Calculated properties

## rhombohedral IGZO (R3m, No. 160), Gd incorporated on the Ga sublattice, ordered approximant, 1×10²⁶ neutral defects/m³
r2SCAN + T-matrix and Boltzmann transport results
remark: this method missed its lab check; the real, disordered material conducts heat much less well
mode-averaged phonon scattering rate at 0.5 THz due solely to defect-induced mass disorder: 0.0096 ns⁻¹
mode-averaged phonon scattering rate at 1 THz due solely to defect-induced mass disorder: 0.17 ns⁻¹
mode-averaged phonon scattering rate at 1.5 THz due solely to defect-induced mass disorder: 1.1 ns⁻¹
mode-averaged phonon scattering rate at 2 THz due solely to defect-induced mass disorder: 3.6 ns⁻¹
mode-averaged phonon scattering rate at 3 THz due solely to defect-induced mass disorder: 8.1 ns⁻¹
mode-averaged phonon scattering rate at 4 THz due solely to defect-induced mass disorder: 40 ns⁻¹

## β-carborundum, Pt incorporated on the Si sublattice, charge state +1, 1 unpaired electron, free-carrier scattering neglected, defect concentration 1 × 10²⁰ cm⁻³
r2SCAN + T-matrix and Boltzmann transport results
remark: this method missed its lab check on dopants that give free carriers; leaves out scattering by the defect's spin or reorientation; rough, as its electronic state depends on the k-points; sensitive to a small gap between the defect's levels
mode-averaged phonon scattering rate at 2 THz due solely to defect-induced mass disorder: 3.8 ns⁻¹
mode-averaged phonon scattering rate at 3 THz due solely to defect-induced mass disorder: 51 ns⁻¹
mode-averaged phonon scattering rate at 4 THz due solely to defect-induced mass disorder: 770 ns⁻¹
mode-averaged phonon scattering rate at 6 THz due solely to defect-induced mass disorder: 130 ns⁻¹
mode-averaged phonon scattering rate at 8 THz due solely to defect-induced mass disorder: 64 ns⁻¹
mode-averaged phonon scattering rate at 12 THz due solely to defect-induced mass disorder: 63 ns⁻¹